DFT results

tetragonal SrPbTi<sub>2</sub>O<sub>6</sub> (strontium lead titanium oxide) [I-42m] / GGA-PBE / lowest zone-center optical phonon frequency (negative if imaginary) -161.2 cm-1
rhombohedral Li<sub>2</sub>GeWSe<sub>6</sub> [R3] / PET-MAD-S 1.6 (machine-learned potential) (remark: without LO-TO splitting) / highest-frequency Γ mode without LO–TO splitting 277 cm-1
rhombohedral GeTi<sub>3</sub>O<sub>8</sub> [R3m], +2.4% (0001) biaxial strain / GGA-PBEsol (remark: doubtful) / hole effective mass (harmonic mean over directions) 1.542 m_0
BaS [P63/mmc], +2.4% uniaxial strain along [1-100] / PBE+D3 / calculated smallest valence-to-conduction band gap at the same k-point 2.309 eV; vs experimental value: unstrained BaS (phase not stated): smallest direct gap 3.94 eV (2 K, at X)
cubic Ta<sub>3</sub>SiGe<sub>4</sub> [P-43m] / r2SCAN+SOC / heat of formation 0.8 eV per atom
VI2 [P-3m1] / PET-OMat-S+D3(BJ) (machine-learned potential) / polycrystalline shear modulus in the Voigt-Reuss-Hill approximation 14.95 GPa / E<sub>Hill</sub> 36.93 GPa / second-order elastic constant C<sub>11</sub> 66.13 GPa / second-order elastic constant C<sub>12</sub> 15.61 GPa / second-order elastic constant C<sub>13</sub> 10.24 GPa / second-order elastic constant C<sub>33</sub> 26.50 GPa
Cu2TlTe2 [I4/mmm], on the lattice of Cu2TlSe2 / revPBE / mean density of states in a window of roughly ±0.2 eV centred on E<sub>F</sub> 0.407 states/eV per atom
tetragonal Cd<sub>3</sub>F<sub>2</sub>Br<sub>4</sub> [I4/mmm] / GGA-PBE / mass per unit volume 4.067 g/cm³ / average distance from each atom to its closest neighbor 2.451 Å / lattice parameter along the a axis 8.117 Å / lattice parameter c 8.613 Å / mean first-shell distance ⟨R⟩ for the Cd site 2.421 Å
tetragonal W<sub>2</sub>SeO<sub>9</sub> [P4/mmm], using the W<sub>2</sub>MoO<sub>9</sub> cell parameters / GGA-PBE (remark: doubtful: the average over energy may be far from the value at the Fermi level itself, and can even change the other way) / mean density of states in a window of roughly ±0.4 eV centred on E<sub>F</sub> 0.355 states/eV per atom
Li2Co3SbO8 [R-3m] / GGA-PBE / calculated smallest valence-to-conduction band gap at the same k-point 0.902 eV
trigonal Ag-Cu-In compound AgCu<sub>6</sub>In<sub>5</sub> [P3m1] / MACE-MPA-0 (machine-learned potential) / volume per atom 18 Å³ per atom
trigonal Ge<sub>3</sub>Si [P3m1], +5.4% shear, axes [1-100] and [0001] / GGA-PBEsol (remark: without LO-TO splitting) / highest-frequency Γ mode without LO–TO splitting 396 cm-1